1. monoclinic AuCoIr10 [C2/m, monoclinic]: WC (remark: doubtful: it includes the strain energy of another functional's geometry) energy of mixing from Ir5Au and Ir5Co in the Cmmm structure 23.72 meV/atom